{"compound": "cesium tribromide", "space_group": "Pnma, orthorhombic", "method": "r2SCAN+rVV10", "gap slope with pressure [meV/GPa]": -39.1, "calculated gap slope with log volume [eV]": 0.47, "calculated least direct gap slope with log volume [eV]": 0.26, "hydrostatic bulk modulus [GPa]": 12.0}